Simulation summary

compound & symmetry & system & method & remark & result \\
\hline
NbPt2 & Immm & +0.8% biaxial strain in the (001) plane & r2SCAN & - & longest center-to-vertex distance in the Nb coordination polyhedron 2.838 Å; strain component in the direction normal to (001) -0.610 % \\
TiMo$_{2}$Si$_{2}$C$_{5}$ & P3m1 & - & PBEsol & - & bulk modulus K 216 GPa \\
Au$_{3}$SF$_{2}$ & Immm & [100] axis strained uniaxially by +1.6% & r²SCAN+D3(BJ) & - & cell length a 3.592 Å; lattice parameter b 4.681 Å; c-axis length 11.91 Å; calculated density 10.96 g/cm³; average nearest-neighbor distance ⟨d$_{NN}$⟩ 2.270 Å; minimum first-shell coordination distance d$_{min}$ of S 2.340 Å \\
CoNi$_{3}$Ag$_{2}$ & P2/m & - & r2SCAN & without LO-TO splitting & highest Γ-point phonon frequency 278 cm^-1 \\
TiRe$_{2}$Mo & Fm$\bar{3}$m & - & WC & - & formation energy from the elements -0.3 eV/atom \\
SnGeSi$_{4}$ & P3m1 & [0001] axis strained uniaxially by +0.8% & r2SCAN & - & cell length a 3.995 Å; c-axis length 19.88 Å; calculated density 3.670 g/cm³; average nearest-neighbor distance ⟨d$_{NN}$⟩ 2.418 Å; minimum first-shell coordination distance d$_{min}$ of Si 2.354 Å; longest center-to-vertex distance in the Si coordination polyhedron 2.613 Å \\
ordered Hg$_{0.25}$Zn$_{0.75}$O & P$\bar{4}$m2 & - & HSE06 & - & calculated E$_{g}$ 1.1 eV \\
ZrTi$_{2}$S$_{3}$Se$_{3}$ & P3m1 & - & LDA & doubtful: it includes the strain energy of another functional's geometry & formation energy from the elements -1.3 eV/atom \\